First-principles data

With HSE06, we obtain for N on O's site next to N on O's site in wurtzite ZnO in P63mc (charge -1, spin 1/2, about Cs symmetry, nucleus: Zn with 1 N at 1.96 Å and 3 O at 1.98 to 2.00 Å, 1.96 Å from the atom with the most spin) (remark: the isotropic part lacks core polarization) an isotropic hyperfine coupling constant of ⁶⁷Zn of 17.8 MHz and a Zn-67 anisotropic HFCC A_dip (A∥ = A_iso + 2A_dip) of 4.75 MHz.